First-principles data

formula  symmetry  method  result
orthorhombic Tm3RhGe2  No. 62  DFT (r2SCAN)  bulk modulus B 88 GPa
monoclinic CdAl4O7  No. 15  DFT (r2SCAN)  modulus of elasticity in shear 50 GPa; Young's modulus E 134 GPa